| formula | symmetry | system | functional | phonon frequency at which cumulative κ$_{lat}$ reaches 50% of the total [1/cm] | phonon frequency at which cumulative κ$_{lat}$ reaches 90% of the total [1/cm] |
|---|---|---|---|---|---|
| Fe$_2$Se$_3$S | Pm, No. 6 | temperature: 600 K | DFT (r2SCAN) | 111 | 205 |